Calculated properties

Within transition-state theory on r2SCAN+rVV10, the reaction AlCl3(g) → AlCl2* + Cl* (dissociative adsorption) at the two atoms of one dimer (bare Si and bare Si) on otherwise H-covered Si(001)-2×1 (2.36 nm² cell) (remark: this method missed its lab check on barriers; the saddle may be that of another motion) is found to have a log10 surface reaction rate constant (s⁻¹, from the adsorbed state, 400 °C) of 11.2, a log10 surface reaction rate constant (s⁻¹, from the adsorbed state, 600 °C) of 11.5, a log10 surface reaction rate constant (s⁻¹, from the adsorbed state, 800 °C) of 11.7 and a log10 surface reaction rate constant (s⁻¹, from the adsorbed state, 1000 °C) of 11.8. Within HSE06 on r2SCAN geometries, an O atom (bonded to 1 In, 2 Ga and 1 Zn; 2.87 Å from the defect) at an O vacancy (charge +2; the missing O was bonded to 1 In, 1 Ga and 1 Zn; nearest metals In at 2.4 Å, Zn at 2.4 Å, Ga at 3.2 Å, Ga at 3.3 Å and In at 3.4 Å) in amorphous indium gallium zinc oxide with an atomic ratio of In:Ga:Zn = 1:3:2 (remark: such values missed their lab check; a learned potential made the glass; includes a lasting rearrangement of the glass) is found to have a ¹⁷O quadrupole coupling constant (C_Q) of -3.16 MHz. Within LC-ωPBE-D3(BJ)/SMD//B3LYP-D4, the B(OH)2-OSi(OH)3 + H3PO4 + H3O⁺ reaction in water (B-O cleavage, borosilicate glass cluster model) (associative mechanism, 3 additional explicit waters, preformed etchant complex at 1 mol/L) (remark: this method missed its lab check; in ωB97M-V/SMD it lies below a neighboring minimum, so is no barrier from that side) is found to have a ΔG of TS2 vs. separated reactants (H transfer, 25 °C) of 46.4 kJ/mol and a ΔG‡ for B-O bond cleavage via TS3 measured from the separated reactants at 25 °C of 51.4 kJ/mol. Within r2SCAN+rVV10, an unsupported 4-cation-layer Hf0.5Zr0.5O2 (111) slab cleaved from the centrosymmetric orthorhombic Pbcn phase (pristine surface, alternating planes of hafnium and zirconium, indexed using lattice parameters 4.9, 5.7 and 5.2 Å) (remark: not checked against measurements; it may have no barrier to the lower form; only metastable) is found to have an ECoN in cation layer 1 (numbered from the side with the higher vacuum level) of 4.9, an ECoN in cation layer 2 (numbered from the side with the higher vacuum level) of 5.8, an ECoN in cation layer 3 (numbered from the side with the higher vacuum level) of 5.8 and an ECoN in cation layer 4 (numbered from the side with the higher vacuum level) of 4.9. Within r2SCAN+rVV10, the reaction MoCl5 → MoCl4* + Cl* at a full inhibitor layer of acetylacetone (enol) (bound by Hacac → C5H7O2* + ½ H2; 3.4 per nm²), less one molecule per cell, on bare TiN(100) (1.78 nm² cell) (remark: an unconfirmed saddle) is found to have a Bader charge on the reacting Ti atom in the transition state of 1.90 e, a Bader charge on the reacting Mo atom in the transition state of 1.65 e and a Bader charge on the reacting Cl atom in the transition state of -0.64 e. Slip by 1/2[1-10] on the (111) plane in cubic Pb in Fm-3m, No. 225 was studied in RPBE on r2SCAN geometries (remark: not checked against measurements), where its unstable stacking energy, atoms relaxed laterally as well as along the fault normal equals 54.3 mJ/m². The reaction Ru(chd)(CO)3 → C9H7O3Ru* + H* (by C-H scission; Ru(chd)(CO)3 = tricarbonyl(1,3-cyclohexadiene)ruthenium) on clean platinum (111) surface (surface cell area 1.07 nm², p = 10 Pa) was studied in transition-state theory on optB88-vdW//r2SCAN+rVV10 (remark: r2SCAN+rVV10 missed its lab check on sticking probabilities; its electronic state is in doubt; the adsorbed molecule has a nearly broken bond; with estimated vibrations), where its Arrhenius activation energy at 250 °C, relative to the adsorbed state equals 0.66 eV and its base-10 logarithm of the unimolecular rate constant from the adsorbed state in s⁻¹ at 250 °C equals 6.7. the aqueous equilibrium [Sn(HO2)(OH)3(H2O)2] ⇌ [Sn(HO2)(OH)4(H2O)]⁻ + H⁺ (ligand, in any protonation state: peroxide) was studied in r2SCAN-D4/SMD//B3LYP-D4 with no outer waters and a literature proton hydration energy (remark: the same calculation in ωB97M-V/SMD missed its lab check; the method's mean absolute error on like measurements is 4.0 log units), where its ionisation constant pKa at 25 °C equals 4.3. Mo_Se defect in a free-standing 2H-MoSe2 monolayer was studied in rev-vdW-DF2 (remark: not checked against measurements), where its formation energy when neutral (from bcc Mo and solid Se) equals 5.10 eV, its ΔE_f, neutral charge state, Mo-rich conditions equals 4.18 eV and its ΔE_f, neutral charge state, Se-rich conditions equals 6.95 eV. An O atom (neighbours Ga at 1.88 Å (which has 4 O), Zn at 2.01 Å (4 O), In at 2.16 Å (5 O), In at 2.49 Å (7 O)) in amorphous indium gallium zinc oxide with an atomic ratio of In:Ga:Zn = 1:2:1 (defect-free quenched configuration #2, spectral broadening 1 eV, measured ZnO peak used as the energy calibration standard) was studied in LAK with a full core hole on r2SCAN geometries (remark: such values missed their lab check; a learned potential made the glass), where its leading-edge position of the O K-edge XAS at σ_abs = 0.25 Mb equals 532.33 eV, its center of mass of the O K-edge XAS spectrum between 528 and 548 eV equals 538.07 eV, its oxygen K-edge absorption peak energy (1st of 2 peaks) equals 534.9 eV and its energy position of oxygen K-edge XANES peak 2 of 2 equals 543.8 eV. Within DFT (r2SCAN), MnP-type NiSi(010) on both sides of 7 atomic planes of Ti-terminated rock-salt TiN(111) (stacking sequence from the bottom, 4:15:4 surface-cell match, coherency strain at most 3.7%, relative azimuthal rotation of close-packed rows between neighbours 5° then 5°) (remark: an idealized interface) is found to have an interfacial separation between TiN and the underlying NiSi of 2.16 Å, a minimum Si-N distance at the interface between the lower NiSi and the TiN of 3.26 Å, a minimum Si-Ti distance at the interface between the lower NiSi and the TiN of 2.50 Å, a minimum Ni-N distance at the interface between the lower NiSi and the TiN of 3.16 Å and a minimum Ni-Ti distance at the interface between the lower NiSi and the TiN of 2.49 Å. Within r2SCAN + Boltzmann transport, pristine, atomically flat bcc Mo(100) (smallest surface unit cell) (remark: this method missed its lab check; the bare face reconstructs in a wider cell) is found to have a drift-momentum loss fraction 1 − p on electron scattering (specular = 0) of 0.754, a resistivity increase due to surface scattering times film thickness, per surface, for thick films of 9.64 μΩ cm nm, a drift-momentum loss fraction 1 − p on electron scattering, as calculated before relaxation (specular = 0) of 0.670 and a surface-scattering contribution to the resistivity–thickness product per surface, thick-film limit, for fully diffuse scattering (p = 0) of 12.79 μΩ cm nm.